DFT results

PBE0 predicts that BaSrNiH4 in Cmcm, no. 63 (remark: doubtful: it includes the strain energy of another functional's geometry) has a mixing energy relative to Sr2NiH4 and Ba2NiH4 in the I4/mmm structure of 7.020 meV per atom.